Simulation summary

With DFT-PBEsol, we obtain for polar Pca2₁ ZrO2 with cation-site Nb and anion-site N fractions of 3.12% and 1.56% respectively (mechanically free, single Zr31NbO63N SQS, monodomain, long axis as 1, polarization as 3, sign of P taken from the fluorite reference) (remark: not checked against measurements) a stiffness matrix element C44 of 81 GPa, a stiffness matrix element C55 of 84 GPa and a stiffness matrix element C66 of 120 GPa.
With DFT (LDA), we obtain for Hf0.5Zr0.5O2:Sn (Pca2₁, Sn on 18.8% of cation sites) (mechanically free, single Hf13Zr13Sn6O64 SQS, monodomain, long axis as 1, polarization as 3, sign of P taken from the fluorite reference) (remark: not checked against measurements) a stiffness matrix element C44 of 88 GPa, a stiffness matrix element C55 of 79 GPa and a stiffness matrix element C66 of 126 GPa.
With DFT-HSE06, we obtain for vacancy-compensated Sr-doped Pca2₁ HfO2, Sr on 9.38% of cation sites and vacancies on 4.69% of O sites (mechanically free, single Hf29Sr3O61 SQS, monodomain, long axis as 1, polarization as 3, sign of P taken from the fluorite reference) (remark: not checked against measurements; the polar phase is strongly distorted) a stiffness matrix element C44 of 50 GPa, a stiffness matrix element C55 of 27 GPa and a stiffness matrix element C66 of 76 GPa.
Calculations on vacancy-compensated Be-doped Pca2₁ Hf0.5Zr0.5O2, Be on 3.12% of cation sites and vacancies on 1.56% of O sites ((001)-oriented film, ε = -2% (biaxial), one Zr16Hf15BeO63 special quasirandom structure, monodomain, x1 along the long cell axis, x3 along P referenced to fluorite) with r2SCAN+rVV10 (remark: not checked against measurements) yield a stiffness matrix element C44 of 90 GPa, a stiffness matrix element C55 of 88 GPa and a stiffness matrix element C66 of 132 GPa.
With DFT (LDA), we obtain for the polar Pca2₁ phase of Hf0.5Zr0.5O2 with 12.5 cat.% In and 12.5 cat.% Nb (mechanically free, single Hf12Zr12In4Nb4O64 SQS, monodomain, long axis as 1, polarization as 3, sign of P taken from the fluorite reference) (remark: not checked against measurements) a stiffness matrix element C44 of 86 GPa, a stiffness matrix element C55 of 87 GPa and a stiffness matrix element C66 of 125 GPa.
With DFT (LDA), we obtain for vacancy-compensated Yb-doped Pca2₁ HfO2, Yb on 6.25% of cation sites and vacancies on 1.56% of O sites (mechanically free, single Hf30Yb2O63 SQS, monodomain, long axis as 1, polarization as 3, sign of P taken from the fluorite reference) (remark: not checked against measurements) a stiffness matrix element C44 of 90 GPa, a stiffness matrix element C55 of 91 GPa and a stiffness matrix element C66 of 129 GPa.
With DFT-r2SCAN, we obtain for Pca21-phase ZrO2 with scandium on 6.25% of its cation sites, 1.56% of its O sites vacant to compensate and a further 1.56% vacant without compensation (mechanically free, single Zr30Sc2O62 SQS, monodomain, long axis as 1, polarization as 3, sign of P taken from the fluorite reference) (remark: not checked against measurements) a stiffness matrix element C44 of 77 GPa, a stiffness matrix element C55 of 75 GPa and a stiffness matrix element C66 of 106 GPa.
With DFT-PBEsol, we obtain for Hf0.5Zr0.5O2:Ge (Pca2₁, Ge on 6.25% of cation sites) ((111)-oriented film, ε = 0% (biaxial), one Hf15Zr15Ge2O64 special quasirandom structure, monodomain, x1 along the long cell axis, x3 along P referenced to fluorite) (remark: not checked against measurements) a stiffness matrix element C44 of 81 GPa, a stiffness matrix element C55 of 68 GPa and a stiffness matrix element C66 of 108 GPa.
With r2SCAN+rVV10, we obtain for vacancy-compensated Gd-doped Pca2₁ HfO2, Gd on 12.5% of cation sites and vacancies on 3.12% of O sites ((111)-oriented film, ε = +2% (biaxial), one Hf28Gd4O62 special quasirandom structure, monodomain, x1 along the long cell axis, x3 along P referenced to fluorite) (remark: not checked against measurements) a stiffness matrix element C44 of 60 GPa, a stiffness matrix element C55 of 49 GPa and a stiffness matrix element C66 of 79 GPa.
With DFT-r2SCAN, we obtain for polar orthorhombic (Pca21) ZrO2 with La on 6.25% of the cation sites and Ta on 6.25% of the cation sites (stress-free, one quasi-random Zr28La2Ta2O64 cell, single domain, axis 1 the long one and 3 along the polarization as counted from fluorite) (remark: not checked against measurements) a stiffness matrix element C44 of 81 GPa, a stiffness matrix element C55 of 74 GPa and a stiffness matrix element C66 of 110 GPa.
Calculations on Gd–Ge co-doped polar o-phase ZrO2 (Pca2_1) with Gd on 12.5% and Ge on 6.25% of cation sites, compensated by vacancies on 3.12% of O sites (mechanically free, single Zr26Gd4Ge2O62 SQS, monodomain, long axis as 1, polarization as 3, sign of P taken from the fluorite reference) with r2SCAN+rVV10 (remark: not checked against measurements; the polar phase is strongly distorted) yield a stiffness matrix element C44 of 61 GPa, a stiffness matrix element C55 of 59 GPa and a stiffness matrix element C66 of 80 GPa.
With DFT-PBEsol, we obtain for vacancy-compensated Lu-doped Pca2₁ Hf0.5Zr0.5O2, Lu on 6.25% of cation sites and vacancies on 1.56% of O sites ((001)-oriented film, ε = +2% (biaxial), one Hf15Zr15Lu2O63 special quasirandom structure, monodomain, x1 along the long cell axis, x3 along P referenced to fluorite) (remark: not checked against measurements) a stiffness matrix element C44 of 77 GPa, a stiffness matrix element C55 of 63 GPa and a stiffness matrix element C66 of 94 GPa.
With DFT-PBEsol, we obtain for vacancy-compensated Lu-doped Pca2₁ ZrO2, Lu on 6.25% of cation sites and vacancies on 1.56% of O sites ((001)-oriented film, ε = 0% (biaxial), one Zr30Lu2O63 special quasirandom structure, monodomain, x1 along the long cell axis, x3 along P referenced to fluorite) (remark: not checked against measurements) a stiffness matrix element C44 of 76 GPa, a stiffness matrix element C55 of 75 GPa and a stiffness matrix element C66 of 108 GPa.
With r2SCAN+rVV10, we obtain for polar orthorhombic (Pca21) ZrO2 with Sc on 6.25% of the cation sites and compensating vacancies on 1.56% of the O sites ((001) film at +2% biaxial strain, one quasi-random Zr30Sc2O63 cell, single domain, axis 1 the long one and 3 along the polarization as counted from fluorite) (remark: not checked against measurements) a stiffness matrix element C44 of 76 GPa, a stiffness matrix element C55 of 64 GPa and a stiffness matrix element C66 of 93 GPa.
Calculations on polar Pca2₁ Hf0.5Zr0.5O2 with cation-site Nb and anion-site N fractions of 12.5% and 6.25% respectively (mechanically free, single Hf14Zr14Nb4O60N4 SQS, monodomain, long axis as 1, polarization as 3, sign of P taken from the fluorite reference) with DFT-HSE06 (remark: not checked against measurements) yield a stiffness matrix element C44 of 93 GPa, a stiffness matrix element C55 of 85 GPa and a stiffness matrix element C66 of 124 GPa.
With r2SCAN+rVV10, we obtain for vacancy-compensated Mg-doped Pca2₁ HfO2, Mg on 3.12% of cation sites and vacancies on 1.56% of O sites ((001)-oriented film, ε = -2% (biaxial), one Hf31MgO63 special quasirandom structure, monodomain, x1 along the long cell axis, x3 along P referenced to fluorite) (remark: not checked against measurements) a stiffness matrix element C44 of 95 GPa, a stiffness matrix element C55 of 102 GPa and a stiffness matrix element C66 of 146 GPa.
With DFT-PBEsol, we obtain for vacancy-compensated Sc-doped Pca2₁ HfO2, Sc on 12.5% of cation sites and vacancies on 3.12% of O sites ((111)-oriented film, ε = -2% (biaxial), one Hf28Sc4O62 special quasirandom structure, monodomain, x1 along the long cell axis, x3 along P referenced to fluorite) (remark: not checked against measurements) a stiffness matrix element C44 of 77 GPa, a stiffness matrix element C55 of 63 GPa and a stiffness matrix element C66 of 105 GPa.
Calculations on polar orthorhombic (Pca21) Hf0.5Zr0.5O2 with Er on 6.25% of the cation sites and compensating vacancies on 1.56% of the O sites ((001) film at -2% biaxial strain, one quasi-random Hf15Zr15Er2O63 cell, single domain, axis 1 the long one and 3 along the polarization as counted from fluorite) with r2SCAN+rVV10 (remark: not checked against measurements) yield a stiffness matrix element C44 of 90 GPa, a stiffness matrix element C55 of 92 GPa and a stiffness matrix element C66 of 135 GPa.
Calculations on vacancy-compensated Bi-doped Pca2₁ Hf0.5Zr0.5O2, Bi on 18.8% of cation sites and vacancies on 4.69% of O sites (mechanically free, single Hf13Zr13Bi6O61 SQS, monodomain, long axis as 1, polarization as 3, sign of P taken from the fluorite reference) with r2SCAN+rVV10 (remark: not checked against measurements) yield a stiffness matrix element C44 of 64 GPa, a stiffness matrix element C55 of 62 GPa and a stiffness matrix element C66 of 67 GPa.
Calculations on ZrO2:Ce (Pca2₁, Ce on 3.12% of cation sites) (mechanically free, single Zr31CeO64 SQS, monodomain, long axis as 1, polarization as 3, sign of P taken from the fluorite reference) with DFT-HSE06 (remark: not checked against measurements) yield a stiffness matrix element C44 of 88 GPa, a stiffness matrix element C55 of 80 GPa and a stiffness matrix element C66 of 119 GPa.
Calculations on polar orthorhombic (Pca21) Hf0.5Zr0.5O2 with Y on 6.25% of the cation sites, compensating vacancies on 1.56% of the O sites and uncompensated vacancies on 1.56% of the O sites (stress-free, one quasi-random Hf15Zr15Y2O62 cell, single domain, axis 1 the long one and 3 along the polarization as counted from fluorite) with DFT-r2SCAN (remark: not checked against measurements) yield a stiffness matrix element C44 of 83 GPa, a stiffness matrix element C55 of 75 GPa and a stiffness matrix element C66 of 112 GPa.
Calculations on polar orthorhombic (Pca21) ZrO2 with Se on 1.56% of the anion sites (stress-free, Zr32O63Se cell, single domain, axis 1 the long one and 3 along the polarization as counted from fluorite) with DFT-PBEsol (remark: not checked against measurements) yield a stiffness matrix element C44 of 76 GPa, a stiffness matrix element C55 of 82 GPa and a stiffness matrix element C66 of 115 GPa.
Calculations on vacancy-compensated La-doped Pca2₁ Hf0.5Zr0.5O2, La on 12.5% of cation sites and vacancies on 3.12% of O sites ((001)-oriented film, ε = +2% (biaxial), one Hf14Zr14La4O62 special quasirandom structure, monodomain, x1 along the long cell axis, x3 along P referenced to fluorite) with DFT-PBEsol (remark: not checked against measurements; the polar phase is strongly distorted) yield a stiffness matrix element C44 of 65 GPa, a stiffness matrix element C55 of 35 GPa and a stiffness matrix element C66 of 57 GPa.
Calculations on vacancy-compensated Al-doped Pca2₁ ZrO2, Al on 6.25% of cation sites and vacancies on 1.56% of O sites ((001)-oriented film, ε = -2% (biaxial), one Zr30Al2O63 special quasirandom structure, monodomain, x1 along the long cell axis, x3 along P referenced to fluorite) with DFT-r2SCAN (remark: not checked against measurements) yield a stiffness matrix element C44 of 64 GPa, a stiffness matrix element C55 of 57 GPa and a stiffness matrix element C66 of 107 GPa.
Calculations on polar orthorhombic (Pca21) ZrO2 with Ga on 6.25% of the cation sites and F on 3.12% of the anion sites (stress-free, one quasi-random Zr30Ga2O62F2 cell, single domain, axis 1 the long one and 3 along the polarization as counted from fluorite) with r2SCAN+rVV10 (remark: not checked against measurements) yield a stiffness matrix element C44 of 78 GPa, a stiffness matrix element C55 of 72 GPa and a stiffness matrix element C66 of 109 GPa.
Calculations on the polar Pca2₁ phase of HfO2 with 12.5 cat.% Gd and 12.5 cat.% Ta (mechanically free, single Hf24Gd4Ta4O64 SQS, monodomain, long axis as 1, polarization as 3, sign of P taken from the fluorite reference) with DFT-r2SCAN (remark: not checked against measurements) yield a stiffness matrix element C44 of 88 GPa, a stiffness matrix element C55 of 78 GPa and a stiffness matrix element C66 of 122 GPa.
Calculations on vacancy-compensated La-doped Pca2₁ Hf0.5Zr0.5O2, La on 6.25% of cation sites and vacancies on 1.56% of O sites ((001)-oriented film, ε = -2% (biaxial), one Hf15Zr15La2O63 special quasirandom structure, monodomain, x1 along the long cell axis, x3 along P referenced to fluorite) with r2SCAN+rVV10 (remark: not checked against measurements) yield a stiffness matrix element C44 of 77 GPa, a stiffness matrix element C55 of 75 GPa and a stiffness matrix element C66 of 131 GPa.
Calculations on polar orthorhombic (Pca21) ZrO2 with Be on 3.12% of the cation sites and compensating vacancies on 1.56% of the O sites ((111) film at +2% biaxial strain, one quasi-random Zr31BeO63 cell, single domain, axis 1 the long one and 3 along the polarization as counted from fluorite) with DFT-PBEsol (remark: not checked against measurements) yield a stiffness matrix element C44 of 67 GPa, a stiffness matrix element C55 of 43 GPa and a stiffness matrix element C66 of 78 GPa.
With DFT (LDA), we obtain for polar orthorhombic (Pca21) ZrO2 with Ce on 6.25% of the cation sites ((001) film at +3% biaxial strain, one quasi-random Zr30Ce2O64 cell, single domain, axis 1 the long one and 3 along the polarization as counted from fluorite) (remark: not checked against measurements) a stiffness matrix element C44 of 78 GPa, a stiffness matrix element C55 of 64 GPa and a stiffness matrix element C66 of 91 GPa.
Calculations on polar orthorhombic (Pca21) Hf0.5Zr0.5O2 with Mg on 3.12% of the cation sites and compensating vacancies on 1.56% of the O sites ((111) film at +1% biaxial strain, one quasi-random Zr16Hf15MgO63 cell, single domain, axis 1 the long one and 3 along the polarization as counted from fluorite) with DFT-PBEsol (remark: not checked against measurements) yield a stiffness matrix element C44 of 77 GPa, a stiffness matrix element C55 of 71 GPa and a stiffness matrix element C66 of 108 GPa.
With DFT-PBEsol, we obtain for polar orthorhombic (Pca21) ZrO2 with Sr on 6.25% of the cation sites and compensating vacancies on 3.12% of the O sites, with the dopants filling adjacent cation planes in turn, normal to the polar phase's c axis (stress-free, Zr30Sr2O62 cell, single domain, axis 1 the long one and 3 along the polarization as counted from fluorite) (remark: not checked against measurements) a stiffness matrix element C44 of 69 GPa, a stiffness matrix element C55 of 63 GPa and a stiffness matrix element C66 of 92 GPa.
With DFT-r2SCAN, we obtain for the polar Pca2₁ phase of HfO2 with 6.25 cat.% Ba and 6.25 cat.% Mo (mechanically free, single Hf28Ba2Mo2O64 SQS, monodomain, long axis as 1, polarization as 3, sign of P taken from the fluorite reference) (remark: not checked against measurements) a stiffness matrix element C44 of 67 GPa, a stiffness matrix element C55 of 47 GPa and a stiffness matrix element C66 of 80 GPa.